First-principles data

r2SCAN+rVV10 run on SrBiSb2 (#123) finished: ρ × λ (worst axis) = 13.0 ×10⁻¹⁶ Ω m²
r2SCAN run on Sc2FeRh (#123) finished: ρ × λ (worst axis) = 12.6 ×10⁻¹⁶ Ω m², current spin polarization = 12 %
r2SCAN run on BaPt2Ga3 (#63) finished: ρ × λ (worst axis) = 27.1 ×10⁻¹⁶ Ω m²
r2SCAN run on InTaSe2 (P-6m2) finished: ρ × λ (worst axis) = 45.1 ×10⁻¹⁶ Ω m²
r2SCAN run on Ti2TaPb (#123) finished: ρ × λ (worst axis) = 15.3 ×10⁻¹⁶ Ω m²
r2SCAN run on LaPd2Al4Si (#129) finished: ρ × λ (worst axis) = 34.4 ×10⁻¹⁶ Ω m²
r2SCAN+U run on CsV3F9 (#191) finished: ρ × λ (worst axis) = 186 ×10⁻¹⁶ Ω m², current spin polarization = 100 %
r2SCAN run on CuAu3Zn4 (#166) finished: ρ × λ (worst axis) = 9.77 ×10⁻¹⁶ Ω m²